Computed values

According to r2SCAN+rVV10, N2O adsorbate on a bare hexagonal La2O3(0001) slab (coverage 0.83 per nm², intact) has an adsorption energy (negative if bound) of -0.34 eV.
According to r2SCAN, an O atom (neighbours In at 2.13 Å (which has 5 O), In at 2.16 Å (5 O), In at 2.28 Å (6 O), In at 2.38 Å (5 O); 2.61 Å from the defect) at interstitial H (charge -1; as H on metal; nearest metals In at 1.9 Å, In at 1.9 Å, In at 2.3 Å, In at 3.0 Å and Zn at 3.6 Å) in amorphous In-Zn-O with In:Zn = 5:1 (remark: not checked against measurements; a learned potential made the glass; usually not the lowest form at this charge; without the cell's charged background, about 0.2 eV higher per unit of positive charge; with the core hole its sign may differ) has an initial-state O 1s binding-energy shift (relative to its element's mean in the defect-free film) of -0.27 eV and an initial-state O 1s binding-energy shift (relative to the same atom without the defect) of -0.30 eV.
At the r2SCAN level, a pair made of a Si-for-In substitution and a Ge-for-In substitution (Si_In–Ge_In) in bixbyite indium oxide (charge +2, C1 symmetry, atom: the defect's Si, with 4 O as neighbours) shows a single-atom (Einstein) wavenumber (stiffest axis, with all other atoms held) of 580 cm-1, a single-atom (Einstein) wavenumber (middle axis, with all other atoms held) of 562 cm-1 and a single-atom (Einstein) wavenumber (softest axis, with all other atoms held) of 536 cm-1.
According to HSE06, a pair made of a P-for-Si substitution and a La-for-Hf substitution (P_Si–La_Hf) in tetragonal HfSiO4 (hafnium silicate) (space group I4_1/amd, #141) (in its lowest form at each charge) (remark: not checked against measurements) has a transition level above valence band (+1/0) of 0.09 eV, a pressure coefficient of the transition level's height above the valence band (+1/0) of 7 meV/GPa and a pressure coefficient of the transition level's depth below the conduction band (+1/0) of 18 meV/GPa.
According to rev-vdW-DF2//r2SCAN+rVV10, the reaction O-H* + [Cu(iPr-amd)]2 → O-Cu2(iPr-amd)* + HiPr-amd (first ligand exchange; iPr-amd = N,N'-diisopropylacetamidinato) on α-cristobalite SiO2(101) with 4.9 single silanols per nm² (1.63 nm² cell) (remark: r2SCAN+rVV10 missed its lab check on barriers) has an activation barrier (from the adsorbed state) of 0.45 eV, a transition-state energy (relative to the separated reactants) of -1.09 eV, a reverse barrier (from the adsorbed products) of 0.04 eV and an overall barrier (largest rise from any state to a later one, desorption included) of 1.69 eV.
At the ωB97M-V/SMD//B3LYP-D4 level, the breaking of the Si-Ge bond in a cluster model of SiGe, SiF3-Ge(SiH3)3, on reaction with F⁻ in the aqueous phase (3 further explicit waters, etchant at 1 mol/L, associative path) (remark: this method missed its lab check) shows a Gibbs energy of the fifth transition state relative to the separated reactants (H transfer, 25 °C) of -14.3 kJ/mol and a Gibbs energy of the product complex relative to the separated reactants (25 °C) of -108.1 kJ/mol.
At the HSE06 on r2SCAN geometries level, an O atom (bonded to 2 In and 2 Ga; 2.61 Å from the defect) at an O vacancy (charge 0; the missing O was bonded to 3 In; nearest metals In at 1.7 Å, In at 2.1 Å, In at 2.5 Å, In at 3.1 Å and In at 3.1 Å) in amorphous In-Ga-Zn oxide (In:Ga:Zn = 4:1:1) (remark: such values missed their lab check; a learned potential made the glass; it may ionize in a larger cell) shows a quadrupole coupling C_Q of ¹⁷O of -3.74 MHz.
According to PBEsol on HSE06 geometries, Pt on Si's site next to interstitial Li in diamond cubic Si (space group Fd-3m) (charge -1, spin 1, about Cs symmetry, nucleus: Si with 4 Si at 2.35 to 2.37 Å, 3.7 Å from the atom with the most spin, mean of 2 alike) (remark: the ground state is unsure; sensitive to the k-mesh) has a net spin on the atom (in its Voronoi cell) of 0.034 electrons.
At the ωB97M-V/SMD//B3LYP-D4 level, NH3-mediated Si–O bond scission in the SiO2 model cluster Si(OSiH3)3-OH in water (3 further explicit waters, etchant at 1 mol/L, associative path) (remark: this method missed its lab check; a structure keeps a stray imaginary mode) shows an electronic energy of the third intermediate relative to the separated reactants (adduct) of 22.3 kJ/mol.
According to PBEsol on HSE06 geometries, a pair made of a Si-for-Hf substitution and a Si-for-Hf substitution (Si_Hf–Si_Hf) in ordered Hf0.5Zr0.5O2 (space group Pc, #7) (polar orthorhombic phase, Hf and Zr in alternate (001) planes, charge +1, spin 1/2, about C1 symmetry, nucleus: O with 1 Si at 1.81 Å and 2 Zr at 2.33 to 2.66 Å, with the most spin) (remark: a lower, rearranged state exists) has an isotropic ¹⁷O hyperfine coupling a of -28.4 MHz, an axial ¹⁷O hyperfine coupling b (A∥ = a + 2b) of -90.2 MHz, a quadrupole coupling eQVzz/h of ¹⁷O of -7.25 MHz and a net spin on the atom (in its Voronoi cell) of 0.577 electrons.
According to r2SCAN, an In atom (bonded to 5 O; to 6 O without the defect; 2.17 Å from the defect) at an O vacancy (charge 0; the missing O was bonded to 2 In, 1 Ga and 1 Zn; nearest metals Zn at 1.5 Å, Ga at 1.7 Å, In at 2.2 Å, In at 2.7 Å and In at 3.2 Å) in amorphous indium gallium zinc oxide with an atomic ratio of In:Ga:Zn = 3:2:1 (remark: not checked against measurements; a learned potential made the glass; with the core hole its sign may differ) has an initial-state In 1s binding-energy shift (relative to its element's mean in the defect-free film) of 0.64 eV and an initial-state In 1s binding-energy shift (relative to the same atom without the defect) of 0.26 eV.
According to PBE0-D3(BJ)/SMD//B3LYP-D4, the aqueous cleavage of the Sc-N bond of Sc(OH)F(H2O)-NHSc(OH)2(H2O) (a cluster model of ScN) by H3PO4 (3 further explicit waters, etchant at 1 mol/L, an alternative to the lowest path found, a path on which the metal first binds the new group) (remark: this method missed its lab check; the metal has fewer neighbors than in many solids, so may react far more easily than its film; the metal may hold too few waters; ωB97M-V's barriers on metals are below measured ones; forms with a further bridge, which can be much lower, were left out) has a Gibbs energy barrier at 25 °C (largest rise from the reactants or any minimum reached first) of 50.0 kJ/mol.
At the HSE06-D3(BJ)//r2SCAN+rVV10 level, the ligand transfer F* + Hacac → acac* + HF, which hands acac to the added Ga atom (originally bonded to 6 F) on GaF3(01-12) with one added GaF3 unit (2.01 nm² cell) (remark: r2SCAN+rVV10 missed its lab check on barriers; a bond has opened before the start, over an unknown barrier; a higher saddle may lie on the way; the barrier may be largely the molecule's release from another site) shows an activation barrier (from the adsorbed state) of 1.38 eV, a transition-state energy (relative to the separated reactants) of -0.60 eV and a reverse barrier (from the adsorbed products) of 0.27 eV.
At the PBEsol level, the band of the rock of CH3 bonded to C (mixed with the Mo-N stretch of N bonded to C and Mo; the highest in wavenumber of 4 such; one mode per cell) at the reacting site after the step N-H* + Mo(NtBu)2(NMe2)2 → N-Mo(NtBu)2(NMe2)* + HNMe2 on NH2/NH-terminated β-Si3N4(0001) (6.0 NH2 nm⁻², 6.0 NH nm⁻²) (1.5 nm² cell) (remark: not checked against measurements; the product may have lower forms; rough, from few k-points) shows an infrared intensity (per cell, summed over both in-plane directions) of 8.9 km/mol.
According to PBEsol on rescaled r2SCAN geometries, the F interstitial (F_i) in cubic NiSi2 (nickel disilicide) (space group Fm-3m, #225) (most stable site, F next to 8 Si and 6 Ni, F taken from F2 gas) (remark: not checked against measurements) has a solution energy (without zero-point energy) of -0.54 eV and a solution energy (with zero-point energy from r2SCAN) of -0.54 eV.
At the r2SCAN+rVV10//rev-vdW-DF2 level, WOF4 adsorbed on Si-terminated tetragonal WSi2(112) precovered with 7.2 H per nm² (1.24 nm² cell) (remark: the same calculation in rev-vdW-DF2 missed its lab check on clean surfaces; it binds differently on the clean surface) shows a change in adsorption energy from the clean surface (positive if weaker) of 0.04 eV.